DFT results

Crystal	Symmetry	Functional	Remark	Magnetic moment [μB per atom]
In5SnAs3Te	P1	r2SCAN+rVV10	-	0.00
Pt3Nd2P	Fmmm, No. 69	r²SCAN	4f moments left out	0.00
Sc2BC2	I4/mmm, No. 139	r2SCAN+rVV10	-	0.00
Cr2CuBa2F14	C2/c, No. 15	r2SCAN+U	the magnetic order is undecided	0.16